{"compound": "gas-phase reaction Zr(NiPr2)(OMe)3 → Zr(OMe)3 + NiPr2", "method": "a collision-limit estimate on ωB97M(2)//PBE0-D3(BJ)", "remark": "not checked against measurements", "log10 of an upper bound on the high-pressure rate constant in s⁻¹ at 200 °C": -19.3, "log10 of an upper bound on the high-pressure rate constant in s⁻¹ at 300 °C": -12.3, "log10 of an upper bound on the high-pressure rate constant in s⁻¹ at 400 °C": -7.5}
{"compound": "the gas-phase dissociation BH3(NH3) → BH2(NH3) + H", "method": "PBE0-D3(BJ)//ωB97X-D3(BJ)", "remark": "not checked against measurements", "bond dissociation energy D_0 [eV]": 4.15}